PBEsol gives a neutral vacancy on the tin sublattice (V_Sn) in GeO8SiSn2 (P2/m, monoclinic) (48 atoms per supercell) (remark: doubtful: the moment doesn't fit the electron count, so bands are partly filled on this k-mesh) a net spin magnetization integrated over the cell of 3.886 μ_B and a maximum site-projected spin moment of 0.487 μ_B. PBEsol gives a neutral vacancy on the gallium sublattice (V_Ga) (site 2 of 3) in Ga5InN6 (R3, rhombohedral) (24 atoms per supercell) a net spin magnetization integrated over the cell of 3.002 μ_B and a maximum site-projected spin moment of 0.504 μ_B.